First-principles data

According to r2SCAN+rVV10, the reaction Hf(NEtMe)4 → C12H31HfN4* + H* (by C-H scission; Hf(NEtMe)4 = tetrakis(ethylmethylamido)hafnium) at a full inhibitor layer of acetylacetone (enol) (bound by Hacac → C5H7O2* + ½ H2; 2.7 per nm²), less one molecule per cell, on pristine W(110) (1.48 nm² supercell) (remark: an unconfirmed saddle) has a Bader charge of the reacting W atom at the transition state of 0.24 e, a Bader charge of the reacting C atom at the transition state of 0.27 e and a Bader charge of the reacting H atom at the transition state of -0.21 e.

According to harmonic transition-state theory on optB88-vdW//rev-vdW-DF2, the breakup of the adsorbed Ir(hfac)(CO)₂ complex into surface-bound Ir(CO)₂ and hfac fragments on the iridium (111) surface (hfac: hexafluoroacetylacetonate) (remark: the same calculation in rev-vdW-DF2 missed its lab check on barriers; DFT didn't follow the whole path) has a log10 of the forward rate constant in s⁻¹ (200 °C) of 3.9, a log10 of the forward rate constant in s⁻¹ (300 °C) of 5.6, a log10 of the forward rate constant in s⁻¹ (400 °C) of 6.7, a log10 of the backward rate constant in s⁻¹ (300 °C, per site at unit coverages) of 6.0 and a log10 of the reaction probability per collision from the gas (300 °C) of 0.0.